Simulation summary

NiRu2Ir (space group P-6m2, no. 187) / PET-OMat-S (machine-learned potential) / elastic constant C44: 101.8 GPa / Poisson's ratio (Hill average): 0.299 / longitudinal speed of sound in a polycrystal: 5.634 km/s / transverse speed of sound in a polycrystal: 3.015 km/s / elastic Debye temperature: 422.3 K